Computed values

| crystal | symmetry | case | functional | remark | quadrupole interaction constant eQV_zz/h for zirconium-91 [MHz] | η |
|---|---|---|---|---|---|---|
| monoclinic ZrO2 | P21/c | Sr on Zr's site next to a vacancy of O, charge -1, spin 1/2, on the O site with 3 Zr at a mean 2.09 Å, about C1 symmetry, nucleus: Zr with 6 O at 2.00 to 2.28 Å, 3.59 Å from the atom with the most spin | HSE06 | not checked against measurements; the sign means little, as η is near 1 | -48.5 | 1 |